DFT results

Ba₂Ag₆As₅ (I4/mmm), (101) surface plane, 13.4 Å film / BEEF-vdW (remark: doubtful: it includes the strain energy of another functional's geometry) / surface energy: 0.59 J/m²
Ni₅Ga₂Sb (I4/mmm), (100) surface plane, 7.5 Å film / DFT (PBEsol) / surface energy: 1.65 J/m²